{"compound": "3C-SiC", "space_group": "F-43m", "system": "neutral F interstitial, 54-atom cell, Si-rich", "method": "SevenNet-l3i5 (machine-learned potential)", "formation energy [eV]": 1.6}
{"compound": "MgGeSSe", "space_group": "R3m", "system": "neutral Ge vacancy, 28-atom cell, from the pure elements", "method": "PET-OMat-S (machine-learned potential)", "formation energy [eV]": 0.7}